We ran r²SCAN, for the best-conducting or the mean polarisation on α-MoSi2 and found that its photon energy for an interband contribution of 1 to the imaginary permittivity (light polarized along the best-conducting direction or polarization-averaged) is 0.78 eV.